- amorphous Si3N4 with 4.3 NH2 and 4.3 NH per nm², reaction N-H* + Si3H8 → N-SiH2(SiH3)* + SiH4, 1.16 nm² cell: HSE06-D3(BJ)//r²SCAN+rVV10 (remark: r2SCAN+rVV10 missed its lab check on barriers; its edge-sharing tetrahedra may be unusually reactive; one patch of a glass that a learned potential made; other bonds change too; the saddle may be that of another motion; the slab has a lower form) activation energy E_a referenced to the adsorbed state 1.18 eV, TS energy relative to separated reactants 0.38 eV
- AlN (10-10) surface, NH₂:Al = 1:1 and H:N = 1:1 in the top layer, NH₂ on Al and H on N, reaction N-H* + SiH(NMe2)3 → N-SiH(NMe2)2* + HNMe2 (first ligand exchange), lateral cell area of 0.93 nm²: RPBE//r²SCAN+rVV10 (remark: r2SCAN+rVV10 missed its lab check on barriers; other bonds change too) E_a (relative to the adsorbed state) 2.07 eV, transition state energy with respect to the isolated reactants 2.60 eV, activation energy of the reverse reaction starting from the adsorbed products 2.00 eV, E_a,overall incl. desorption (largest energy increase from any state to a later one) 2.60 eV